Simulation summary

reaction Ru(cyclo[C(CH(CH3)2)CHCHC(CH2)CHCH])* → Ru* + cyclo[C(CH(CH3)2)CHCHC(CH2)CHCH]* on Ru(0001) by RPBE//rev-vdW-DF2 → activation barrier from the adsorbed reactant 0.37 eV
H-H bond scission in adsorbed H$_2$ to give 2 H* on Mo(110) precovered by 5.3 Cl nm⁻², 1.12 nm² cell by r²SCAN+rVV10//rev-vdW-DF2 (remark: the same calculation in rev-vdW-DF2 missed its lab check on clean surfaces' barriers) → activation barrier from the adsorbed reactant 0.03 eV, reverse activation barrier from the separately adsorbed products 1.15 eV, energy of the transition state relative to the gas-phase reactant -0.21 eV, energy of the transition state less that on the clean surface, both relative to the gas 0.24 eV